Simulation summary

Task: estimate the DFT-r2SCAN result for La2YPd2 [P4/mbm, tetragonal].
Answer: electric field gradient (EFG) Vzz at palladium nuclei 6.55 ×10²¹ V/m², η of the EFG at Pd 0.65, magnitude of the Pd quadrupole coupling constant 105 MHz and highest pure quadrupole resonance frequency of palladium 29.3 MHz